Calculated properties

Within PET-OMat-S (machine-learned potential), an Alᵢ⁰ center in purple plague (AuAl₂) (24-atom cell, Au-rich growth conditions) is found to have a defect formation enthalpy ΔH_f of 1.85 eV.
A V_Si⁰ center in Ge₃SiO₈ (space group No. 10) (48-atom cell, chemical potentials of the pure elements) was studied in DFT (PBE), where its defect formation enthalpy ΔH_f equals 13.32 eV.
A Vac_Nb⁰ center (6-fold site) in Ta₃Nb₂VN₆ (space group No. 143) (36-atom cell, chemical potentials of the pure elements) was studied in revPBE (remark: doubtful: it includes the strain energy of another functional's geometry), where its defect formation enthalpy ΔH_f equals 3.81 eV.
Within DFT (PBE), a V_P⁰ center (next to 1 Mo, 4 Ta and 1 W) in Ta₂WMoP₄ (space group No. 38) (24-atom cell, chemical potentials of the pure elements) (remark: doubtful: it includes the strain energy of another functional's geometry) is found to have a defect formation enthalpy ΔH_f of 3.80 eV.